{"compound": "ordered Sn0.25Ge0.75Se", "space_group": "Pm", "method": "r2SCAN and r2SCAN+rVV10", "remark": "signs depend on the cell's orientation", "bare electronic contribution to r33 [pm/V]": 0.45, "bare electronic contribution to r11 [pm/V]": -1.06, "bare electronic contribution to r51 [pm/V]": 0.42, "bare electronic contribution to r13 [pm/V]": 0.40, "bare electronic contribution to r62 [pm/V]": -1.48, "bare electronic contribution to r53 [pm/V]": -0.06}
{"compound": "Ag2HgSnS4", "space_group": "I-42m", "system": "hole transport", "method": "r2SCAN + SOC", "remark": "The undoped crystal's own electrons and holes change the coefficient by 10 μV/K or more up to 10¹⁹ per cm³ at 600 K and up to 10²⁰ at 900 K, and the second set's often at heavier doping and lower temperature too. Those values, of which some even have their sign reversed, hang on the gap, and on giving electrons and holes the same relaxation time. r2SCAN usually makes a gap too narrow. HSE06 gives these bands a gap of 0.96 eV", "thermopower S with 1e+18 carriers/cm³ at 300 K [μV/K]": 532, "thermopower S with 1e+19 carriers/cm³ at 300 K [μV/K]": 344, "thermopower S with 1e+20 carriers/cm³ at 300 K [μV/K]": 176, "thermopower S with 1e+21 carriers/cm³ at 300 K [μV/K]": 73}
{"compound": "CdS", "space_group": "P63mc", "method": "r2SCAN + SOC", "Seebeck coefficient S of the undoped material at 900 K [μV/K]": -702}
{"compound": "Ca3Nb4O12F2", "space_group": "R-3m", "method": "r2SCAN", "remark": "has imaginary modes; without LO-TO splitting", "maximum zone-center phonon frequency (no LO-TO splitting) [cm^-1]": 880}